Compound & Symmetry & System & Theory & Result \\
\hline
La$_{2}$ScAlO$_{6}$ & No. 148 & - & PBE & computed energy gap 4.42 eV \\
SrGa$_{4}$(100) surface & No. 139 & 8.8 Å film & PET-OMAD-S (machine-learned potential) & specific surface energy 0.66 J m-2 \\